{"compound": "4H-CSi", "system": "interstitial Ge, at the energy minimum of the migration path", "method": "DFT (PBEsol)", "remark": "a rival form or path lies close; not checked against measurements", "lowest eigenvalue of the elastic dipole tensor in charge state 0 (positive for lattice expansion) [eV]": 17.2, "intermediate eigenvalue of the elastic dipole tensor in charge state 0 (positive for lattice expansion) [eV]": 31.3, "largest principal value of the elastic dipole tensor in charge state 0 (positive for lattice expansion) [eV]": 53.7}
{"compound": "monoclinic HfO2", "space_group": "P21/c", "system": "complex formed by a substitutional F impurity at the O site and a vacant O site, charge-state-specific ground-state geometry", "method": "hybrid DFT (HSE06)", "remark": "the pair may not be bound; not checked against measurements", "lowest of the three principal elastic dipole components, charge +3, Fermi level pinned to the VBM (positive = lattice dilation) [eV]": -4.4, "middle principal elastic dipole moment at charge +3, Fermi level at VBM (sign convention: positive expands the crystal) [eV]": 5.8, "P1 in the +3 charge state for EF = Ev (elastic dipole principal values ordered P1 ≥ P2 ≥ P3, positive for dilatation of the crystal) [eV]": 8.9}